Q: What does r²SCAN give for a Hg-for-Ag substitution (Hg<sub>Ag</sub>) in hexagonal AgF [P6<sub>3</sub>/mmc, hexagonal] (substituted fraction x = 1/18)?
A: The lattice constant a is 3.181 Å, the lattice constant c is 6.536 Å, the mean distance from the doped site to its 6 nearest neighbours is 2.387 Å and the change in volume per atom is 1.073 %.

Q: What does rVV10 give for a Cd-for-vanadium substitution (Cd<sub>V</sub>) in orthorhombic MoNbV<sub>2</sub>S<sub>8</sub> [Imm2, orthorhombic] (substituted fraction x = 1/4)?
A: The lattice constant a is 3.315 Å, the lattice constant b is 24.34 Å, the lattice constant c is 5.745 Å, the mean distance from the doped site to its 6 nearest neighbours is 2.615 Å and the change in volume per atom is 3.656 %.

Q: What does r²SCAN give for Br substituting for Te (4-fold site) in Pd3Te4 [C2/m] (1 in 16)?
A: The lattice constant a is 13.29 Å, the lattice constant b is 4.151 Å, the lattice constant c is 7.014 Å, the mean distance from the doped site to its 4 nearest neighbours is 2.870 Å and the change in volume per atom is 0.197 %.

Q: What does r²SCAN give for orthorhombic Sn<sub>2</sub>Pt<sub>2</sub>NbSc [Pmn2<sub>1</sub>, orthorhombic]?
A: The lattice constant a is 4.450 Å, the lattice constant b is 8.913 Å and the lattice constant c is 6.299 Å.

Task: estimate the r²SCAN result for trigonal SnPdCa [P31m, trigonal].
Answer: lattice constant a 7.407 Å and lattice constant c 4.229 Å

Task: estimate the r2SCAN+D3(BJ) result for a P-for-Se substitution (P<sub>Se</sub>) in orthorhombic WTa<sub>3</sub>S<sub>6</sub>Se<sub>2</sub> [Imm2, orthorhombic] (substituted fraction x = 1/4).
Answer: lattice constant a 3.315 Å, lattice constant b 24.37 Å, lattice constant c 5.744 Å, mean distance from the doped site to its 3 nearest neighbours 2.441 Å and change in volume per atom -1.049 %

Q: What does r²SCAN give for CaMgBi [I4/mmm]?
A: The lattice constant a is 4.542 Å, the lattice constant c is 16.41 Å, the density is 5.364 g/cm³, the mean distance to the nearest neighbour is 3.190 Å and the shortest distance between two atoms is 3.157 Å.

Task: estimate the r²SCAN result for a Ga-for-Zn substitution (Ga<sub>Zn</sub>) (site 1 of 3) in tetragonal Zn<sub>11</sub>Yb [I4<sub>1</sub>/amd, tetragonal] (substituted fraction x = 1/22).
Answer: lattice constant a 10.47 Å, lattice constant c 6.726 Å, mean distance from the doped site to its 12 nearest neighbours 2.821 Å and change in volume per atom 0.635 %